DFT results

## P_Al at the Σ3 (112)[11̄0] STGB in CsCl-type RuAl, A = 0.87 nm² per solute
r2SCAN meta-GGA results
remark: not checked against measurements; the host has moments that may be an artifact
ΔE_seg for the lowest-energy segregation site, bulk RuAl substitutional reference (negative = attractive): 0.06 eV